Calculated properties

Calculations on the reaction NH2* + Hthd → thd* + NH3 (Hthd = 2,2,6,6-tetramethyl-3,5-heptanedione (enol)) on a-Si3N4 slab terminated by NH2 (4.3 nm⁻²) and NH (4.3 nm⁻²) (2.33 nm² supercell, gas pressure 10 Pa) with transition-state theory on optB88-vdW//r²SCAN+rVV10 (remark: r2SCAN+rVV10 missed its lab check on sticking probabilities; a higher saddle may lie on the way; an upper limit; its edge-sharing tetrahedra may be unusually reactive; one patch of a glass that a learned potential made; the slab has a lower form) yield a Arrhenius activation energy of the reaction from the adsorbed state (250 °C) of 0.98 eV, a log10 of the rate constant of the reaction from the adsorbed state in s⁻¹ (250 °C) of 2.2 and a log10 of the reaction probability per collision (250 °C) of -7.1.

Calculations on the reaction HfCl4 → HfCl3* + Cl* at a full inhibitor layer of butanoic acid (bound by nPrCOOH → C4H7O* + O* + ½ H2; 4.0 per nm²) on bare (110) face of tungsten (1.48 nm² supercell, gas pressure 10 Pa) with transition-state theory on r²SCAN+rVV10 (remark: not checked against measurements; a lower path may exist; from a constrained structure, not a true saddle; the inhibitors move aside, over an unknown barrier; the top may be a constrained point on the way into the layer; with estimated vibrations) yield a Arrhenius activation energy of the reaction from the adsorbed state (250 °C) of 0.77 eV, a log10 of the prefactor of the reaction from the adsorbed state in s⁻¹ (250 °C) of 13.4, a log10 of the rate constant of the reaction from the adsorbed state in s⁻¹ (250 °C) of 6.0, a log10 of the reverse rate constant in s⁻¹ (250 °C) of 8.4 and a log10 of the forward rate per site in s⁻¹, ignoring the reverse reaction (250 °C) of 3.9.

With transition-state theory on r²SCAN+rVV10, we obtain for the reaction Mo(CO)6 → Mo(CO)5* + CO on amorphous SiO2 with 4.1×10¹⁴ OH/cm² (1.45 nm² supercell, gas pressure 10 Pa) (remark: this method missed its lab check on sticking probabilities; one patch of a glass that a learned potential made; the slab has a lower form) a Arrhenius activation energy of the reaction from the adsorbed state (250 °C) of 1.11 eV, a log10 of the prefactor of the reaction from the adsorbed state in s⁻¹ (250 °C) of 13.3, a log10 of the rate constant of the reaction from the adsorbed state in s⁻¹ (250 °C) of 2.5, a log10 of the reverse rate constant in s⁻¹ (250 °C) of 9.4 and a log10 of the reaction probability per collision (250 °C) of -8.8.

Calculations on the reaction AlMe2(OiPr) → AlMe(OiPr)* + Me* (AlMe2(OiPr) = isopropoxodimethylaluminium) at a full inhibitor layer of (dimethylamino)trimethylsilane (bound by SiMe3(NMe2) → SiC5H14N* + ½ H2; 1.9 per nm²) on bare (0001) face of ruthenium (1.57 nm² supercell, gas pressure 10 Pa) with transition-state theory on optB88-vdW//r²SCAN+rVV10 (remark: not checked against measurements; from a constrained structure, not a true saddle; the inhibitors move aside, over an unknown barrier; the top may be a constrained point on the way into the layer; with estimated vibrations) yield a Arrhenius activation energy of the reaction from the adsorbed state (250 °C) of 1.11 eV, a log10 of the rate constant of the reaction from the adsorbed state in s⁻¹ (250 °C) of 2.3, a log10 of the reverse rate constant in s⁻¹ (250 °C) of 0.9 and a log10 of the forward rate per site in s⁻¹, ignoring the reverse reaction (250 °C) of -2.1.

Calculations on the reaction RuCp2 → C10H9Ru* + H* (by C-H scission, on the surface's metal atoms; RuCp2 = bis(cyclopentadienyl)ruthenium) at a full inhibitor layer of butanethiol (bound by BuSH → C4H9S* + ½ H2; 5.6 per nm²), less one molecule per cell, on bare TiN(100) (1.78 nm² cell, gas at 10 Pa) with transition-state theory on optB88-vdW//r²SCAN+rVV10 (remark: not checked against measurements; from a constrained structure, not a true saddle; the reference layer relaxed to a lower form; with estimated vibrations) yield a Arrhenius activation energy of the reaction from the adsorbed state (250 °C) of 4.11 eV, a log10 of the rate constant of the reaction from the adsorbed state in s⁻¹ (250 °C) of -26.8 and a log10 of the reaction probability per collision (250 °C) of -37.8.

Calculations on the reaction O-H* + GaMe3 → O-GaMe2* + CH4 (GaMe3 = trimethylgallium) at a full inhibitor layer of aniline (bound by aniline + OH* → C6H6N* + H2O; 4.5 per nm²) on amorphous Al2O3 with 7.2 OH per nm² (1.11 nm² cell, gas at 10 Pa) with transition-state theory on r²SCAN+rVV10 (remark: not checked against measurements; one patch of a glass that a learned potential made; the slab has a lower form; with estimated vibrations) yield a Arrhenius activation energy of the reaction from the adsorbed state (250 °C) of 1.31 eV, a log10 of the prefactor of the reaction from the adsorbed state in s⁻¹ (250 °C) of 8.5, a log10 of the rate constant of the reaction from the adsorbed state in s⁻¹ (250 °C) of -4.1, a log10 of the reverse rate constant in s⁻¹ (250 °C) of 2.2 and a log10 of the reaction probability per collision (250 °C) of -17.2.

Calculations on the reaction MoCl5 → MoCl4* + Cl* on amorphous HfO2 with 6.7×10¹⁴ OH/cm² (1.19 nm² supercell, gas pressure 10 Pa) with transition-state theory on rev-vdW-DF2//r²SCAN+rVV10 (remark: this method missed its lab check on sticking probabilities; includes a rearrangement of the surface; one patch of a glass that a learned potential made; other bonds change too) yield a Arrhenius activation energy of the reaction from the adsorbed state (250 °C) of 0.29 eV and a log10 of the rate constant of the reaction from the adsorbed state in s⁻¹ (250 °C) of 9.2.

Calculations on the reaction Ru(EtCp)2 → C14H17Ru* + H* (by C-H scission; Ru(EtCp)2 = bis(ethylcyclopentadienyl)ruthenium) at a full inhibitor layer of bis(dimethylamino)dimethylsilane (bound by SiMe2(NMe2)2 → SiC6H17N2* + ½ H2; 2.0 per nm²) on bare (110) face of molybdenum (1.54 nm² supercell, gas pressure 10 Pa) with transition-state theory on rev-vdW-DF2//r²SCAN+rVV10 (remark: not checked against measurements; an unconfirmed saddle; the inhibitors move aside, over an unknown barrier; with estimated vibrations) yield a Arrhenius activation energy of the reaction from the adsorbed state (250 °C) of 0.80 eV, a log10 of the rate constant of the reaction from the adsorbed state in s⁻¹ (250 °C) of 5.2, a log10 of the reverse rate constant in s⁻¹ (250 °C) of 2.1 and a log10 of the reaction probability per collision (250 °C) of -7.6.

Calculations on the reaction Ru(EtCp)2 → C14H17Ru* + H* (by C-H scission; Ru(EtCp)2 = bis(ethylcyclopentadienyl)ruthenium) at a full inhibitor layer of pivalic acid (bound by tBuCOOH → C5H9O2* + ½ H2; 3.4 per nm²), less one molecule per cell, on bare (111) face of copper (1.48 nm² supercell, gas pressure 10 Pa) with transition-state theory on r²SCAN+rVV10 (remark: not checked against measurements; the inhibitors move aside, over an unknown barrier; with estimated vibrations) yield a Arrhenius activation energy of the reaction from the adsorbed state (250 °C) of 1.08 eV, a log10 of the prefactor of the reaction from the adsorbed state in s⁻¹ (250 °C) of 13.9, a log10 of the rate constant of the reaction from the adsorbed state in s⁻¹ (250 °C) of 3.5, a log10 of the reverse rate constant in s⁻¹ (250 °C) of 3.8 and a log10 of the reaction probability per collision (250 °C) of -7.9.

Calculations on the reaction O-H* + HfCl4 → O-HfCl3* + HCl at a full inhibitor layer of trimethoxy(propyl)silane (bound by Si(nPr)(OMe)3 + H* → SiC5H13O2* + CH4O; 2.3 per nm²) on hydroxylated monoclinic ZrO2(-111) facet bearing 4.5 bridging OH groups per square nanometer (1.33 nm² supercell, gas pressure 10 Pa) with transition-state theory on optB88-vdW//r²SCAN+rVV10 (remark: not checked against measurements; other bonds change too; with estimated vibrations) yield a Arrhenius activation energy of the reaction from the adsorbed state (250 °C) of 1.05 eV, a log10 of the rate constant of the reaction from the adsorbed state in s⁻¹ (250 °C) of 1.2, a log10 of the reverse rate constant in s⁻¹ (250 °C) of 11.6 and a log10 of the reaction probability per collision (250 °C) of -12.0.